DFT results

MnCoCdSi (P4mm, tetragonal); PBEsol; stiffness matrix element C11 298.3 GPa; stiffness matrix element C12 87.70 GPa; stiffness matrix element C13 101.7 GPa; stiffness matrix element C33 220.1 GPa; stiffness matrix element C44 88.08 GPa; isotropic Poisson ratio (VRH) 0.282
KGaTe2 (I-42d); r2SCAN (remark: doubtful: the cell is unstable against strain in DFT); stiffness matrix element C11 47.74 GPa; stiffness matrix element C12 18.97 GPa; stiffness matrix element C13 15.05 GPa; stiffness matrix element C33 17.60 GPa; stiffness matrix element C44 10.67 GPa
RhNiSi2 (P4mm); PBEsol (remark: doubtful: the cell is unstable against strain in DFT); stiffness matrix element C11 209.5 GPa; stiffness matrix element C12 227.3 GPa; stiffness matrix element C13 152.2 GPa; stiffness matrix element C33 379.1 GPa; stiffness matrix element C44 120.4 GPa
SrPbPt2F12 (R-3m, rhombohedral); SevenNet-0 (machine-learned potential); stiffness matrix element C11 46.26 GPa; stiffness matrix element C12 49.15 GPa; stiffness matrix element C13 38.84 GPa; stiffness matrix element C33 126.6 GPa; stiffness matrix element C44 14.85 GPa; highest zone-center phonon frequency of the computed cell 598.0 1/cm
La4In3 (R-3, rhombohedral); SevenNet-l3i5 (machine-learned potential); stiffness matrix element C11 51.88 GPa; stiffness matrix element C12 34.43 GPa; stiffness matrix element C13 34.36 GPa; stiffness matrix element C33 54.49 GPa; stiffness matrix element C44 4.46 GPa
K2Sr2Ge2O7 (P-3, trigonal); MACE-MPA-0 (machine-learned potential) (remark: doubtful: the cell is unstable against strain in DFT); stiffness matrix element C11 -31.77 GPa; stiffness matrix element C12 90.64 GPa; stiffness matrix element C13 -7.09 GPa; stiffness matrix element C33 35.31 GPa; stiffness matrix element C44 -135.0 GPa
BaGaSbF (P4/nmm, tetragonal); PET-MAD-S 1.6 (machine-learned potential); stiffness matrix element C11 53.89 GPa; stiffness matrix element C12 55.11 GPa; stiffness matrix element C13 32.77 GPa; stiffness matrix element C33 37.86 GPa; stiffness matrix element C44 21.59 GPa
Ba2Pt2Al (R-3m, rhombohedral); SevenNet-0 (machine-learned potential); stiffness matrix element C11 67.37 GPa; stiffness matrix element C12 30.23 GPa; stiffness matrix element C13 -0.05 GPa; stiffness matrix element C33 0.06 GPa; stiffness matrix element C44 -0.02 GPa
Au3Ag3In2 (P3m1, trigonal); PET-OMat-S (machine-learned potential); stiffness matrix element C11 93.79 GPa; stiffness matrix element C12 71.44 GPa; stiffness matrix element C13 54.38 GPa; stiffness matrix element C33 99.03 GPa; stiffness matrix element C44 -16.51 GPa
MgPtNiAl (F-43m, cubic); EAM (force field); stiffness matrix element C11 71.96 GPa; stiffness matrix element C12 107.7 GPa; stiffness matrix element C44 40.68 GPa
Cu7In6 (R-3m, rhombohedral); PET-MAD-S 1.6 (machine-learned potential); stiffness matrix element C11 104.5 GPa; stiffness matrix element C12 69.45 GPa; stiffness matrix element C13 54.80 GPa; stiffness matrix element C33 172.9 GPa; stiffness matrix element C44 -5.00 GPa
ZrAu2Ga (Fm-3m, cubic); SevenNet-0 (machine-learned potential); stiffness matrix element C11 118.2 GPa; stiffness matrix element C12 131.5 GPa; stiffness matrix element C44 -31.03 GPa
BiSbO4 (I41/a); HSEsol+SOC (remark: doubtful: the cell is unstable against strain in DFT); stiffness matrix element C11 211.0 GPa; stiffness matrix element C12 162.0 GPa; stiffness matrix element C13 86.04 GPa; stiffness matrix element C33 181.5 GPa; stiffness matrix element C44 29.71 GPa
HfRhNiSn (F-43m, cubic); SevenNet-0 (machine-learned potential); stiffness matrix element C11 128.6 GPa; stiffness matrix element C12 153.0 GPa; stiffness matrix element C44 -17.54 GPa
TlIn2WO3F3 (R3, rhombohedral); PET-OMat-S (machine-learned potential); stiffness matrix element C11 34.72 GPa; stiffness matrix element C12 32.10 GPa; stiffness matrix element C13 20.92 GPa; stiffness matrix element C33 22.67 GPa; stiffness matrix element C44 6.67 GPa; highest zone-center phonon frequency of the computed cell 826.1 1/cm
RuAl8 (I4/mmm, tetragonal); PET-OMat-S (machine-learned potential) (remark: doubtful: the cell is unstable against strain in DFT); stiffness matrix element C11 103.5 GPa; stiffness matrix element C12 122.6 GPa; stiffness matrix element C13 83.80 GPa; stiffness matrix element C33 150.3 GPa; stiffness matrix element C44 -1.68 GPa